Calculated properties

B2 MgY (space group Pm-3m) by hybrid DFT (HSE06) -> calculated energy gap 0.00 eV
Al2PSb (space group R-3m, No. 166) by hybrid DFT (HSE06) -> calculated energy gap 0.00 eV
Lu2TaNbO8 (space group P-1, No. 2), (2,2) superlattice by DD-PBE0 -> calculated energy gap 5.87 eV
Ni2GaSiGe2 (space group P1, No. 1) by HISS -> calculated energy gap 0.00 eV